formula & symmetry & system & method & distance from the C atom to its nearest neighbour, Se (charge +2) [Å] & displacement of the C atom from the lattice site (charge +2) [Å] & distance from the C atom to its nearest neighbour, Se (charge +1) [Å] & displacement of the C atom from the lattice site (charge +1) [Å] & distance from the C atom to its nearest neighbour, Se (charge -1) [Å] & displacement of the C atom from the lattice site (charge -1) [Å] \\
\hline
cubic ordered Mg0.25Zn0.75Se & P-43m, #215 & C_Mg, alloy with ordered site occupancies & HSE06 & 2.04 & 0.06 & 1.95 & 0.56 & 1.73 & 2.87 \\